Simulation summary

When Ni3Pd13 (Amm2) is calculated with r²SCAN, the Ni–Pd nearest-neighbor distance is 2.64 Å and the dNN(Pd–Pd) is 2.67 Å.
When Ba9PdPt3 (P21/m, No. 11) is calculated with r²SCAN, the Ba–Pt nearest-neighbor distance is 3.07 Å and the Ba–Pd nearest-neighbor distance is 3.20 Å.
We ran r²SCAN on TlZn3GaO6 (R3m) and found that its Ga–O nearest-neighbor distance is 1.92 Å, its Zn–O nearest-neighbor distance is 1.94 Å and its Tl–O nearest-neighbor distance is 2.26 Å.
When Ta2MnFe (P4/mmm, No. 123) is calculated with r²SCAN, the Ta–Mn nearest-neighbor distance is 2.64 Å and the Ta–Fe nearest-neighbor distance is 2.65 Å.
We ran r²SCAN on KLaZrO4 (P-421m, No. 113) and found that its Zr–O nearest-neighbor distance is 1.90 Å, its La–O nearest-neighbor distance is 2.32 Å and its K–O nearest-neighbor distance is 2.67 Å.
We ran r²SCAN on Ca4MgIn3 (R-3m, No. 166) and found that its Ca–In nearest-neighbor distance is 3.27 Å and its Ca–Mg nearest-neighbor distance is 3.36 Å.
We ran r²SCAN on EuCd2 (Imma, No. 74) and found that its dNN(Cd–Cd) is 2.88 Å and its Eu–Cd nearest-neighbor distance is 3.40 Å.
When GaAl2CrS6 (C2/c, No. 15) is calculated with r²SCAN, the Al–S nearest-neighbor distance is 2.23 Å, the Cr–S nearest-neighbor distance is 2.40 Å and the Ga–S nearest-neighbor distance is 2.40 Å.
We ran r²SCAN on Sc5Co2AgIn2 (P4/mbm, No. 127) and found that its Sc–Co nearest-neighbor distance is 2.47 Å, its Sc–Ag nearest-neighbor distance is 2.93 Å and its Co–In nearest-neighbor distance is 3.00 Å.
We ran r²SCAN on Sr2MgPt3Ge4 (P-4m2) and found that its Pt–Ge nearest-neighbor distance is 2.52 Å, its Mg–Ge nearest-neighbor distance is 2.66 Å and its Sr–Ge nearest-neighbor distance is 3.32 Å.
When Sr4MnTi3O12 (Im-3m) is calculated with r²SCAN+U, the Mn–O nearest-neighbor distance is 1.91 Å, the Ti–O nearest-neighbor distance is 1.94 Å and the Sr–O nearest-neighbor distance is 2.74 Å.
We ran r²SCAN on V4FeIr5 (P4/mmm, No. 123) and found that its Fe–Ir nearest-neighbor distance is 2.63 Å and its V–Ir nearest-neighbor distance is 2.64 Å.